DFT results

* amorphous Hf$_{0.58}$Y$_{0.33}$Si$_{0.09}$O$_{1.29}$N$_{0.36}$: r2SCAN+rVV10 (remark: a learned potential made the glass) harmonic heat capacity at 500 K 0.365 J/(g K), harmonic heat capacity at 600 K 0.377 J/(g K)
* amorphous Al$_{0.63}$Si$_{0.37}$O$_{1.23}$N$_{0.31}$: HSE06 (remark: a learned potential made the glass) calculated band gap including tail states 4.552 eV
* amorphous (Ga$_2$O$_3$)$_{0.221}$(In$_2$O$_3$)$_{0.207}$(SnO$_2$)$_{0.3}$(ZnO)$_{0.271}$: r2SCAN+rVV10 (remark: a learned potential made the glass) density 6.17 g/cm³
* amorphous O$_{66.67}$Zr$_{33.33}$, Ta on the Zr site, mean value for the sites sampled: HSE06 (remark: this method failed its lab check; a learned potential made the glass) effective Hubbard U in charge state 0 0.28 eV